* marcasite FeTe2 in Pnnm, Ni on Fe's site: the study of a defect (r²SCAN, against HSE06's band edges) ΔH$_{f}$ of the defect at E$_{F}$ = E$_{VBM}$ + E$_{g}$/2 in its most favorable growth limit 0.38 eV
* La2O2Te in I4/mmm, (105) surface: r2SCAN meta-GGA γ$_{surf}$ 0.76 J m-2
* GdIrIn in No. 189: r2SCAN meta-GGA V/N 21.6 Å3/atom
* 6H-SiC in P63mc, Mg on Si's site: the study of a defect in DD-RSH-CAM (with r²SCAN's lattice and size correction) donor level below the CBM (DD-RSH-CAM) 2.65 eV, acceptor charge transition level (CTL) of the defect above E$_{V}$ in DD-RSH-CAM 1.03 eV, DD-RSH-CAM depth of the defect's deepest level from the nearer band edge 1.51 eV
* Sc$_{3}$MoN$_{4}$ in No. 217: HSE06 hybrid DFT computed smallest valence-to-conduction band separation at the same k-point 1.57 eV
* Sc$_{2}$ZnAl$_{3}$Ge$_{4}$ in No. 6: r2SCAN meta-GGA mean formation energy of a set of vacancies 0.49 eV
* Ge$_{2}$AsTe$_{6}$ in No. 15: r2SCAN meta-GGA incompressibility 24 GPa
* Sc$_{7}$Al$_{8}$WF$_{48}$ in No. 148: r2SCAN meta-GGA (remark: the magnetic order is undecided) max. atomic moment 1.49 μ_B, volume magnetization μ$_{0M}$ 0.04 T, ferromagnetic stabilization energy relative to the lowest competing magnetic order 0.0 meV per magnetic atom